DFT results

CrIr₃ (P6₃/mmc) / LDA (VWN) / magnetic moment 0.1 μB per atom
HfV₂O₆ (C2/m), (110) surface, 12.9 Å thick / DFT-PBEsol / magnetic moment 0.2 μB per atom
CoNi₄ (I4/m), (101) surface, 8.8 Å thick / DFT-r2SCAN / magnetic moment 1.0 μB per atom
TaMnGe (P-62m), (10-10) surface, 16.7 Å film / DFT-PBEsol / magnetic moment 0.4 μB per atom
NbMnRu₂ (C2/m) / DFT-PBEsol / magnetic moment 0.9 μB per atom
Pd₄Ni, film with its surfaces parallel to the (001) planes, film thickness ~9 Å, {100}-oriented with respect to the parent cubic axes / SCAN+rVV10 / magnetic moment 0.4 μB per atom
NaFeH₃ (P6₃/mmc), (112̄0) surface, 10.0 Å thick / DFT-PBEsol / magnetic moment 0.3 μB per atom
FeCo4 (R-3m), (0001) surface, 12.0 Å film / optB88-vdW / magnetic moment 1.9 μB per atom
VSn4Se10 (C2/m), sheet, 2 layers / WC (remark: doubtful: the cells may differ in a second way, such as a distortion that only some of them made, so their differences needn't come from the stated change) / magnetic moment 0.0 μB per atom
KPrTe₄ (P4/nbm) / PBEsol+SOC / magnetic moment 0.3 μB per atom
SmRh₂B₂C (I4/mmm) / DFT-r2SCAN / magnetic moment 0.9 μB per atom
ScHfIrCo (F4̄3m), (110) surface, 4.5 Å thick / DFT-r2SCAN / magnetic moment 0.1 μB per atom
Zr₃O, film with its surfaces parallel to the (112̄0) planes, ≈11 Å thick, Zr → Ti substitution at the outermost Zr sites / DFT-PBEsol / magnetic moment 0.2 μB per atom
MnHfF₆ (R3̄) / DFT-PBEsol / magnetic moment 0.6 μB per atom
CoPtNiAl (R3m), (112̄0) surface, 4.0 Å thick / DFT-PBEsol / magnetic moment 0.5 μB per atom
V₄AgTe₈ (F4̄3m), (001) surface, 16.3 Å thick / DFT-HSE06 / magnetic moment 0.5 μB per atom
Fe₂Co₃, film with its surfaces parallel to the (0001) planes, ~8 Å thick ({111} of the parent cubic lattice), outermost Co replaced by Pd / N12 / magnetic moment 1.8 μB per atom
VRu₃Ge₂ (P4/mmm), (101) surface, 5.7 Å thick / DFT-r2SCAN / magnetic moment 0.0 μB per atom
CoPd (P3̄m1), (101̄0) surface, 6.8 Å thick / DFT-PBEsol / magnetic moment 1.0 μB per atom
VSnS₄ (Imma), (110) surface, 9.8 Å thick / TM (remark: doubtful) / magnetic moment 0.1 μB per atom
monoclinic CoGeO₃, (001) surface, 7.4 Å thick / DFT-r2SCAN / magnetic moment 0.6 μB per atom
HNiOCl (P63mc), (11-20) surface, 5.0 Å film / DFT-r2SCAN / magnetic moment 0.5 μB per atom
Mn3Si4 (I4/mmm), (001) surface, 9.2 Å film / DFT-r2SCAN / magnetic moment 0.2 μB per atom
FeZn (P4/mmm), (110) surface, 8.9 Å thick / DFT-PBEsol / magnetic moment 1.1 μB per atom